First-principles data

- Ta2WCu in P4/mmm: r²SCAN volume-normalised absorption cross-section of a small spherical particle in water over 400–700 nm 12 μm²/μm³, volume-normalised absorption cross-section of a small spherical particle in water over 700–1350 nm 4.2 μm²/μm³
- LaPtAl11 in C2/m: r²SCAN volume-normalised absorption cross-section of a small spherical particle in water over 400–700 nm 8.5 μm²/μm³, volume-normalised absorption cross-section of a small spherical particle in water over 700–1350 nm 1.9 μm²/μm³
- Ca2Ni2Zn in Immm: r²SCAN volume-normalised absorption cross-section of a small spherical particle in water over 400–700 nm 19 μm²/μm³, volume-normalised absorption cross-section of a small spherical particle in water over 700–1350 nm 7.1 μm²/μm³
- Mg5CuAg6 in Immm: r²SCAN volume-normalised absorption cross-section of a small spherical particle in water over 400–700 nm 16 μm²/μm³, volume-normalised absorption cross-section of a small spherical particle in water over 700–1350 nm 1.6 μm²/μm³
- La3Rh4In2 in C2/m: r²SCAN volume-normalised absorption cross-section of a small spherical particle in water over 400–700 nm 15 μm²/μm³, volume-normalised absorption cross-section of a small spherical particle in water over 700–1350 nm 5.6 μm²/μm³
- LaY6In in P4/mmm: r²SCAN volume-normalised absorption cross-section of a small spherical particle in water over 400–700 nm 20 μm²/μm³, volume-normalised absorption cross-section of a small spherical particle in water over 700–1350 nm 5.1 μm²/μm³
- TiNiGa in P-6m2: r²SCAN volume-normalised absorption cross-section of a small spherical particle in water over 400–700 nm 13 μm²/μm³, volume-normalised absorption cross-section of a small spherical particle in water over 700–1350 nm 4.9 μm²/μm³
- CaYZn in I4mm: r²SCAN volume-normalised absorption cross-section of a small spherical particle in water over 400–700 nm 32 μm²/μm³, volume-normalised absorption cross-section of a small spherical particle in water over 700–1350 nm 5.7 μm²/μm³
- Zr2Ni3Zn in P63/mmc: r²SCAN volume-normalised absorption cross-section of a small spherical particle in water over 400–700 nm 14 μm²/μm³, volume-normalised absorption cross-section of a small spherical particle in water over 700–1350 nm 3.6 μm²/μm³
- Sc2IrGa in P4/mmm: r²SCAN volume-normalised absorption cross-section of a small spherical particle in water over 400–700 nm 15 μm²/μm³, volume-normalised absorption cross-section of a small spherical particle in water over 700–1350 nm 4.8 μm²/μm³
- AuZrTe2 in Amm2: r2SCAN+rVV10 volume-normalised absorption cross-section of a small spherical particle in water over 400–700 nm 13 μm²/μm³, volume-normalised absorption cross-section of a small spherical particle in water over 700–1350 nm 6.4 μm²/μm³
- ScAgSn in P-62m: r²SCAN volume-normalised absorption cross-section of a small spherical particle in water over 400–700 nm 13 μm²/μm³, volume-normalised absorption cross-section of a small spherical particle in water over 700–1350 nm 4.2 μm²/μm³
- Zr2Mn3Al in P63/mmc: r²SCAN volume-normalised absorption cross-section of a small spherical particle in water over 400–700 nm 15 μm²/μm³, volume-normalised absorption cross-section of a small spherical particle in water over 700–1350 nm 4.2 μm²/μm³
- TiVAl2 in P4/mmm: r²SCAN volume-normalised absorption cross-section of a small spherical particle in water over 400–700 nm 15 μm²/μm³, volume-normalised absorption cross-section of a small spherical particle in water over 700–1350 nm 4.8 μm²/μm³
- Hf4C2BiSe in P-6m2: r²SCAN volume-normalised absorption cross-section of a small spherical particle in water over 400–700 nm 19 μm²/μm³, volume-normalised absorption cross-section of a small spherical particle in water over 700–1350 nm 5.4 μm²/μm³
- Y2RhIr3 in R-3m: r²SCAN volume-normalised absorption cross-section of a small spherical particle in water over 400–700 nm 11 μm²/μm³, volume-normalised absorption cross-section of a small spherical particle in water over 700–1350 nm 2.9 μm²/μm³
- MoGeAs in C2/m: r²SCAN volume-normalised absorption cross-section of a small spherical particle in water over 400–700 nm 5.8 μm²/μm³, volume-normalised absorption cross-section of a small spherical particle in water over 700–1350 nm 3.0 μm²/μm³
- Ti2MnCu in P4/mmm: r²SCAN volume-normalised absorption cross-section of a small spherical particle in water over 400–700 nm 17 μm²/μm³, volume-normalised absorption cross-section of a small spherical particle in water over 700–1350 nm 5.8 μm²/μm³
- CuIn in C2/m: r²SCAN volume-normalised absorption cross-section of a small spherical particle in water over 400–700 nm 10 μm²/μm³, volume-normalised absorption cross-section of a small spherical particle in water over 700–1350 nm 3.5 μm²/μm³
- Sc2Mn3Si in P63/mmc: r²SCAN volume-normalised absorption cross-section of a small spherical particle in water over 400–700 nm 17 μm²/μm³, volume-normalised absorption cross-section of a small spherical particle in water over 700–1350 nm 5.1 μm²/μm³
- Zr4Ni3Ir in Pmm2: r²SCAN volume-normalised absorption cross-section of a small spherical particle in water over 400–700 nm 14 μm²/μm³, volume-normalised absorption cross-section of a small spherical particle in water over 700–1350 nm 4.7 μm²/μm³
- YMgAg in P-62m: r²SCAN volume-normalised absorption cross-section of a small spherical particle in water over 400–700 nm 25 μm²/μm³, volume-normalised absorption cross-section of a small spherical particle in water over 700–1350 nm 5.7 μm²/μm³
- BaCu2P2 in I4/mmm: r²SCAN volume-normalised absorption cross-section of a small spherical particle in water over 400–700 nm 12 μm²/μm³, volume-normalised absorption cross-section of a small spherical particle in water over 700–1350 nm 3.1 μm²/μm³
- FrAmTe2 in R-3m: r2SCAN+rVV10 volume-normalised absorption cross-section of a small spherical particle in water over 400–700 nm 7.2 μm²/μm³, volume-normalised absorption cross-section of a small spherical particle in water over 700–1350 nm 3.5 μm²/μm³
- La2Rh4IrB4 in Fmmm: r²SCAN volume-normalised absorption cross-section of a small spherical particle in water over 400–700 nm 14 μm²/μm³, volume-normalised absorption cross-section of a small spherical particle in water over 700–1350 nm 4.2 μm²/μm³
- Hf3NbPd2 in P4/mmm: r²SCAN volume-normalised absorption cross-section of a small spherical particle in water over 400–700 nm 21 μm²/μm³, volume-normalised absorption cross-section of a small spherical particle in water over 700–1350 nm 4.2 μm²/μm³
- CuAuO2 in C2/m: r²SCAN volume-normalised absorption cross-section of a small spherical particle in water over 400–700 nm 21 μm²/μm³, volume-normalised absorption cross-section of a small spherical particle in water over 700–1350 nm 6.4 μm²/μm³
- ordered W0.75Mo0.25 in Cmmm: r²SCAN volume-normalised absorption cross-section of a small spherical particle in water over 400–700 nm 9.9 μm²/μm³, volume-normalised absorption cross-section of a small spherical particle in water over 700–1350 nm 5.4 μm²/μm³
- ErB2C2 in P4/mbm: r²SCAN volume-normalised absorption cross-section of a small spherical particle in water over 400–700 nm 25 μm²/μm³, volume-normalised absorption cross-section of a small spherical particle in water over 700–1350 nm 15 μm²/μm³
- RhIrB in P21/m: r²SCAN volume-normalised absorption cross-section of a small spherical particle in water over 400–700 nm 15 μm²/μm³, volume-normalised absorption cross-section of a small spherical particle in water over 700–1350 nm 3.9 μm²/μm³
- Y3Au2Zn4 in C2/m: r²SCAN volume-normalised absorption cross-section of a small spherical particle in water over 400–700 nm 31 μm²/μm³, volume-normalised absorption cross-section of a small spherical particle in water over 700–1350 nm 5.2 μm²/μm³
- La2InGe2 in P4/mbm: r²SCAN volume-normalised absorption cross-section of a small spherical particle in water over 400–700 nm 14 μm²/μm³, volume-normalised absorption cross-section of a small spherical particle in water over 700–1350 nm 4.3 μm²/μm³